Simulation summary

Crystal; Space group; Theory; Remark; Density of states within about 0.2 eV of the Fermi energy [states/eV per atom]; Average vF [10⁵ m/s]
In3Ge; Fm-3m; GGA-PBEsol; doubtful: the k-mesh, or the interpolation on it, may be too coarse; 0.383; 12.04